CsGeTaS5 in P-1, No. 2 by SG4 (remark: doubtful: it includes the strain energy of another functional's geometry) => heat of formation -0.8 eV per atom